Computed values

| Compound | Functional | Modulus of rigidity (G) [GPa] | Young's modulus E [GPa] |
|---|---|---|---|
| B1 scandium monosulfide | DFT (r2SCAN) | 60 | 152 |